First-principles data

Crystal & System & Functional & Normal stress σ_n (ε = 0%) [GPa] & Normal stress σ_n (ε = 3%) [GPa] & Normal stress σ_n (ε = 6%) [GPa] & Normal stress σ_n (ε = 9%) [GPa] & Normal stress σ_n (ε = 12%) [GPa] & Normal stress σ_n (ε = 15%) [GPa] \\
\hline
Al substituting for Cu at the Σ5 (310)[001] symmetric tilt grain boundary in fcc Cu & one Al atom per 0.20 nm² of boundary, pulled along its normal at 0 K with the lateral lattice held, 40-site bicrystal 3.6 Å across at its narrowest with boundaries 12 Å apart, strain counted from the clean bicrystal's length, tension positive & r²SCAN & -0.7 & 4.4 & 9.0 & 12.9 & 15.1 & 16.9 \\